DFT results

| compound | space group | case | functional | remark | hole mass (harmonic mean over directions) [m_e] |
|---|---|---|---|---|---|
| BiAlO₃ | R3m | at 7.5 GPa | GLLB-SC | - | 0.881 |
| ordered Sn₀.₁₂₅Si₀.₈₇₅C | Pm | +4.5% shear strain between [010] and [100] | LDA | - | 0.708 |
| TiSiC₂ | P6₃mc | - | LDA | doubtful | 1.556 |
| ordered Hf₀.₂₅Zr₀.₇₅O₂ | Pm | +2.4% biaxial strain in the (001) plane | PBE | - | 3.052 |
| ScGaAl₂N₄ | Pm | - | PBEsol | doubtful | 1.480 |
| Cs2NaScCl6 | P4/mmm | at 8 GPa | PBEsol | doubtful | 1.703 |
| YSc₂Al₂N₅ | Imm2 | - | LDA | - | 0.395 |
| ordered Na₀.₅Li₀.₅Se | P6₃/mmc | - | PBEsol+D3(BJ) | - | 0.660 |
| Rb₂BaZnF₆ | P4/mmm | - | PBEsol | doubtful | 0.904 |
| Al₂LuScO₆ | P6̄m2 | - | PBEsol | - | 0.873 |
| Sb₂SSeI₂ | Pmn2₁ | -1% biaxial strain in the (001) plane | PBEsol+D3(BJ) | - | 0.984 |
| MgHg₃Ge₂Se₈ | C2 | +0.8% biaxial strain in the (001) plane | r2SCAN | - | 0.300 |